Simulation summary

Within HSE06 (partly with r2SCAN force constants) + T-matrix and Boltzmann transport, a substitutional Nb impurity at the Ga site in ZnInGaO$_4$ (indium gallium zinc oxide) [R3m] (ordered model, q = +2, n$_{def}$ = 1×10²⁰ cm⁻³, T = 300 K, BTE-RTA without phonon-carrier scattering) (remark: the same calculation in r2SCAN missed its lab check on dopants that give free carriers; the defect's scattering is probably a little low; the real, disordered material conducts heat much less well) is found to have a MFP below which phonons contribute 50% of the lattice thermal conductivity of 180 nm.